Computed values

At the DFT-HSE06 level, CoAu₂AgIn in P3m1 shows a theoretical band gap of 0.0 eV.
At the DFT-HSE06 level, MnCu₃O₄ in Fmmm shows a theoretical band gap of 0.0 eV.